Simulation summary

Calculations on N3 Ta1 W2 (space group Cm) with DFT (r2SCAN) yield a resistivity at 300 K of 41.2 μΩ cm.
With DFT (r2SCAN), we obtain for In2NAs (space group R3m) (on the lattice of In2NP) (remark: doubtful) a resistivity at 300 K of 92.0 μΩ cm.